AgInSe2 (P3m1), (11-20) surface
functional: r2SCAN+rVV10
surface energy per unit area: 0.4 J/m²

Er4Fe2NiCuC4 (P42/mmc)
functional: r²SCAN
remark: 4f moments left out
highest magnetic moment on any atom: 1.86 μ_B
μ_0M: 0.00 T
magnitude of the spin polarisation of the Fermi-level density of states: 0.00 %
energy advantage of parallel spin alignment over the best alternative arrangement: -34 meV per magnetic atom

Ba2SrFeN3 (R-3)
functional: r²SCAN
crystal density: 5.11 g/cm³
energy above the convex hull of competing phases: 12 meV per atom
cohesive energy per atom: 4.31 eV atom⁻¹

(023)-oriented MoMn2C surface (Cmcm), no spin
functional: GGA-PBEsol
surface energy per unit area: 3.2 J/m²

SrAgAl (Pnma)
functional: r²SCAN
calculated band gap: 0.0 eV

Ag2Cu2O2(SeO3) (P21/m)
functional: r2SCAN+rVV10
crystal density: 5.84 g/cm³
energy above the convex hull of competing phases: 104 meV per atom
cohesive energy per atom: 3.73 eV atom⁻¹

chalcopyrite BeCN2 (I-42d)
functional: r²SCAN
crystal density: 3.34 g/cm³
energy above the convex hull of competing phases: 130 meV per atom
cohesive energy per atom: 5.71 eV atom⁻¹

Y2Cr2S5 (P2/c)
functional: r2SCAN+rVV10
V/N: 21 Å³/atom

ScTiN2 (R-3m)
functional: r2SCAN, at 300 K with vibrations
vibrationally corrected r²SCAN volume at 300 K: 10.41 Å³/atom

NbFe2Rh3 (P4/mmm)
functional: r²SCAN
V/N: 14 Å³/atom

Mg3Mn2N4 (Pmmn)
functional: HSE
remark: the magnetic order is undecided
total magnetic moment per atom: 0.0 μB per atom

MgSn5N4 (P-3m1)
functional: r2SCAN+rVV10
V/N: 16 Å³/atom

Lu2FeCoC2 (P-4m2)
functional: r²SCAN
highest magnetic moment on any atom: 1.90 μ_B
μ_0M: 0.00 T
magnitude of the spin polarisation of the Fermi-level density of states: 0.00 %
energy advantage of parallel spin alignment over the best alternative arrangement: -107 meV per magnetic atom

Th2Se3 (P-4m2)
functional: r²SCAN
formation energy: -1.9 eV atom⁻¹
lab value: Th2Se3 (Pnma): formation enthalpy = -936 kJ/mol (298 K, static bomb calorimetry)

ZnNi2ZrO5 (Cmcm)
functional: r2SCAN+U
V/N: 11 Å³/atom

NiPdSi (P4/nmm)
functional: r²SCAN
formation energy: -0.5 eV atom⁻¹